Within harmonic transition-state theory on RPBE//rev-vdW-DF2, the surface reaction HCO_ads → CH_ads + O_ads on single-crystal Ru(0001) is found to have a log10(k_f/s⁻¹) at 200 °C of 4.0, a log10(k_f/s⁻¹) at 300 °C of 5.6, a log10(k_f/s⁻¹) at 400 °C of 6.7 and a log10 k_b (s⁻¹ per site, unit coverages) at 300 °C of -4.8.